At the PET-OMat-S (machine-learned potential) level, Fe3Co2Pt (space group Cmmm) shows a bulk modulus K of 173 GPa.
At the GGA-PBEsol level, MoCSi (space group #107) shows a lowest optical-branch frequency at the BZ center (negative for an imaginary mode) of 122.2 cm-1.
At the SevenNet-l3i5+D3(BJ) (machine-learned potential) level, TiYSc2O6 (space group R32) (at 10 GPa) shows a V/N of 11.4 A^3/atom.
According to GGA-PBE, BaPbTi2O6 (space group #123) (-2.25% biaxial strain in the (001) plane) has a calculated band-gap energy of 1.76 eV.
According to HSE06@PBE, SnWO5 (space group I4mm) has a calculated minimum vertical band gap of 3.984 eV.
According to PET-OMat-S (machine-learned potential), Ga6N5P (space group #156) has a V/N of 13.0 A^3/atom.
According to revPBE+D3(BJ), AlB3N4 (space group #44) (at 1 GPa) has a calculated band-gap energy of 2.20 eV.
According to PET-OMAD-S+D3(BJ) (machine-learned potential), RbLiS (space group P63/mmc) (on the lattice of KLiS) has a c44 of 35.91 GPa, a VRH Poisson's ratio of 0.274, an isotropic aggregate VP of 4.926 km s⁻¹, a polycrystalline transverse sound velocity of 2.749 km s⁻¹ and a ΘD (elastic) of 331.5 K.